Computed values

(001)-oriented polar orthorhombic Hf0.5Zr0.5O2 (space group Pca2_1) between short-circuited (110)-oriented tungsten electrodes, 8 cation planes thick, ordered alloy, bcc W strained to fit the film, abrupt single-domain model, polarization counted from cubic fluorite, with Mo in place of the metal of the electrode's first plane at its top interface, polarized toward the top interface, at the interface that the polarization points away from / r2SCAN+rVV10 (remark: not checked against measurements) / number of contacts per unit area between film Hf and electrode W atoms 15.1 per nm² / min. contact length (film Hf to electrode W) 2.94 angstrom / mean contact distance between the film's hafnium and the electrode's tungsten atoms 3.51 angstrom